First-principles data

Compound	System	Functional	Remark	Result
Ni(111) + 1.6 H/nm² (adsorbed on the bare surface)	0.62 nm² cell	RPBE//r2SCAN+rVV10	r2SCAN+rVV10 missed its lab check on level shifts	vacuum level relative to the Fermi level 4.93 eV; work function shift with respect to the unmodified surface 0.01 eV
dissociation of adsorbed CH2NH into CHNH* and H* on Si-terminated CoSi2(111)	-	harmonic transition-state theory on rev-vdW-DF2	this method missed its lab check on barriers	base-10 logarithm of the forward reaction rate constant in s⁻¹ at 200 °C 4.5; base-10 logarithm of the forward reaction rate constant in s⁻¹ at 300 °C 6.0; base-10 logarithm of the forward reaction rate constant in s⁻¹ at 400 °C 7.2; log10 of the reverse reaction rate per site in s⁻¹ at unit coverages and 300 °C 6.0; log10 of the reaction probability per gas-surface collision at 300 °C 0.0
reaction Hdmpd* → dmpd* + H* on Ru(10-15)	Hdmpd: 2,4-dimethyl-1,3-pentadiene, dmpd: 2,4-dimethylpentadienyl	rev-vdW-DF2	-	breaking C-H bond distance at the TS 1.53 Å; ν‡ (magnitude of the imaginary frequency, fixed slab) 649 cm-1; Bader charge on the adsorbate in the transition state (net) -0.39 e; ZPE difference between transition state and initial state -0.13 eV
a-InZnO (In:Zn = 1:3)	Zn atom (bonded to 4 O; 3.10 Å from the defect) at an O vacancy holding one H (charge -1; as H on metal; the missing O was bonded to 2 In and 2 Zn; nearest metals Zn at 1.8 Å, In at 2.0 Å, In at 2.3 Å, Zn at 2.4 Å and Zn at 3.3 Å)	DFT-r2SCAN	not checked against measurements; a learned potential made the glass; it may ionize in a larger cell; metals trap two of the electrons, and in HSE06 such forms are almost never as stable as charge +1; without the cell's charged background, about 0.2 eV higher per unit of positive charge; with the core hole its sign may differ	ΔE_B(Zn 1s, initial state) with respect to the pristine-film Zn average 0.04 eV; Zn 1s binding energy shift without final-state effects, relative to the same atom in the absence of the defect -0.01 eV